[r²SCAN+rVV10] freestanding 1T-HfSe2 monolayer with one Hf adatom (remark: depends on the cell's size; not checked against measurements): binding energy of the free neutral atom to the sheet (positive if bound) = 4.74 eV
[rev-vdW-DF2] Ti/2H-WS2 (adatom on a free-standing monolayer, εxx = εyy = +4%) (remark: not checked against measurements): binding energy of the free neutral atom to the sheet (positive if bound) = 3.42 eV
[r²SCAN+rVV10] extra Se atom on the S side of free-standing Janus monolayer MoSSe in the 2H phase (remark: not checked against measurements): binding energy of the free neutral atom to the sheet (positive if bound) = 1.53 eV
[rev-vdW-DF2] Au/2H-MoS2 (adatom on a free-standing monolayer, εxx = εyy = +4%) (remark: not checked against measurements): binding energy of the free neutral atom to the sheet (positive if bound) = 0.94 eV
[rev-vdW-DF2] freestanding 1T-SnSe2 monolayer with one Sn adatom (remark: depends on the cell's size; a carrier spreads over the cell; not checked against measurements): binding energy of the free neutral atom to the sheet (positive if bound) = 3.59 eV
[r²SCAN+rVV10] an adatom of P on free-standing monolayer 2H-WSe2 (remark: the same atoms are lower as another defect; not checked against measurements): binding energy of the free neutral atom to the sheet (positive if bound) = 0.36 eV
[r²SCAN+rVV10] freestanding 1T-PtSe2 monolayer with one H adatom (remark: not checked against measurements): binding energy of the free neutral atom to the sheet (positive if bound) = 1.41 eV